Formula & Space group & Method & ΔE$_{f}$ [eV per atom] \\
\hline
TiPtTe4 & P-3m1 & LDA & -0.56 \\
ordered Mg$_{0.75}$Zn$_{0.25}$Se & P-43m & r2SCAN & -1.30 \\